Calculated properties

Q: What does r2SCAN+rVV10 give for an O atom (bonded to 2 O) of intact adsorbed O3 on In₀.₅Ga₀.₅As(110) (clean surface) (coverage 0.69 per nm²) (remark: the alloy is an ordered stand-in; at best metastable, as a reacted form is lower)?
A: The minimum O–O bond length is 1.43 angstrom, the length of the longest oxygen–oxygen bond is 1.44 angstrom and the vertical offset Δz from the highest non-H atom of the pre-adsorption surface is 0.5 angstrom.

Q: What does r2SCAN+rVV10 give for an O atom (in C5H15N2O3Sn; bonded to 2 O) of the adsorbed product of the step O-SnMe(NMe2)2* + O3 → O-Sn(NMe2)2(OOOMe)* (earlier: SnMe(NMe2)3 binds at O-H and loses NMe2 as HNMe2) on α-cristobalite SiO₂(101) slab with single (Q3) silanols at a coverage of 4.9 nm⁻² (coverage 0.61 per nm²) (remark: the product may have lower forms)?
A: The minimum O–O bond length is 1.43 angstrom, the length of the longest oxygen–oxygen bond is 1.44 angstrom and the vertical offset Δz from the highest non-H atom of the pre-adsorption surface is 3.0 angstrom.